Formula, Symmetry, Case, measured, Theory, Ionization potential [eV]
thortveitite-type Cd2V2O7, -, "(110) facet, 16.3 Å thick", -, PBE, 7.13
Ge, -, "(110) facet, 4.1 Å slab, dangling bonds saturated with H", -, PBE, 4.95
double perovskite Ba2ZnMoO6, -, "(110) facet, 11.6 Å thick", -, PBE, 5.44
SnPb2SeTe2, "P-3m1, #164", "(11-20) facet, 8.9 Å thick", -, HSE06@PBE, 4.81
CsInTe3, "P2_1/c, #14", "(010) facet, 19.9 Å thick", -, HSE06@PBE, 4.69
CaBr2, -, "(001)-oriented film, roughly 11 angstroms thick", -, LDA, 6.57
SrMg2N2, "P-3m1, #164", "(11-20) facet, 5.5 Å thick", -, LDA, 3.57
Cd5S3SeTe, R3m, "(11-20) surface, 6.4 Å film", -, PBE, 5.48
Li3Sb, "P6_3/mmc, #194", "(11-20) facet, 4.6 Å thick", "Li3Sb (α, Na3As type, P63/mmc): ionisation energy = 3.9 eV (photoemissive threshold)", HSE06@PBE, 3.74
Cd3Se2Te, "Cmc2_1, #36", "(110) facet, 8.7 Å thick", -, HSE06@PBE, 6.13
CsCNS, -, "(100)-oriented film, roughly 8 angstroms thick", -, RPBE+D3, 5.36
ZrOSe, "P4/nmm, #129", "(100) facet, 5.5 Å thick", -, HSE06@PBE, 5.29